Computed values

1. GaP (gallium phosphide) (F4̄3m), lattice Ga atom given an initial recoil energy, 4-fold coordinated by P, 144 atoms in the cell, 0 K, knock-on direction ≈3° from [100] and 53° from an outward bond vector, P atom 4.2 Å ahead and 1.8 Å off that line, one run with recoil energy 18.8 eV: r2SCAN molecular dynamics kinetic energy of the struck atom (at 654.04 fs) 0.03 eV
2. GaN (gallium nitride) (P6₃mc), lattice Ga atom given an initial recoil energy, wurtzite, PKA bonded to 4 N, 192-atom supercell at 0 K, recoil along [-0.52 1 -0.48 0.13], 41° from the nearest bond direction, impact parameter 0.5 Å to the Ga atom 3.2 Å ahead, single trajectory at 46.9 eV recoil energy: r2SCAN molecular dynamics kinetic energy of the struck atom (at 5.93 fs) 42.74 eV, kinetic energy of the struck atom (at 7.94 fs) 39.97 eV, kinetic energy of the struck atom (at 12.11 fs) 34.48 eV, kinetic energy of the struck atom (at 17.77 fs) 22.67 eV, kinetic energy of the struck atom (at 26.19 fs) 9.49 eV, kinetic energy of the struck atom (at 39.23 fs) 5.23 eV
3. SiC (P6₃mc), lattice Si atom given an initial recoil energy, 4H, one of the inequivalent lattice sites of the polytype, 4 bonded C neighbours, 192-atom cell, T = 0 K, recoil direction ≈3° off [112̄0], 37° off the direction to a bonded neighbour, passing 0.2 Å from the Si atom 3.1 Å ahead, one MD run with a 56.3 eV recoil: r2SCAN molecular dynamics kinetic energy of the struck atom (at 36.87 fs) 1.90 eV, kinetic energy of the struck atom (at 55.42 fs) 0.70 eV, kinetic energy of the struck atom (at 83.25 fs) 0.09 eV, kinetic energy of the struck atom (at 124.05 fs) 0.99 eV, kinetic energy of the struck atom (at 184.47 fs) 0.53 eV, kinetic energy of the struck atom (at 277.3 fs) 0.19 eV
4. HfO₂ (hafnium oxide), lattice O atom given an initial recoil energy, m-phase (baddeleyite, a < b < c, β = 99°), PKA coordinated by 3 Hf, 192 atoms, T = 0 K, recoil along [0.56 1 0.7] at 55° to a bonded-neighbour direction, passing 0.8 Å from the O atom 2.7 Å downrange, one trajectory, E_PKA = 35.7 eV: r2SCAN molecular dynamics kinetic energy of the struck atom (at 27.45 fs) 8.34 eV, kinetic energy of the struck atom (at 41.53 fs) 4.48 eV, kinetic energy of the struck atom (at 62.5 fs) 1.67 eV, kinetic energy of the struck atom (at 93.56 fs) 0.36 eV, kinetic energy of the struck atom (at 140.06 fs) 0.28 eV, kinetic energy of the struck atom (at 208.1 fs) 0.11 eV